gas-phase dissociative ionization e⁻ + Si(O)Me → SiO⁺ + CH3 + 2 e⁻ / r²SCAN-D4//ωB97X-D3(BJ) (remark: not checked against measurements) / thermochemical threshold at 0 K 12.43 eV
F⁺ fragment ion production via e⁻ + ScF3 → ScF2 + F⁺ + 2e⁻ in the gas phase / B2GP-PLYP-D3(BJ)//ωB97X-D3(BJ) (remark: not checked against measurements) / thermochemical threshold at 0 K 24.16 eV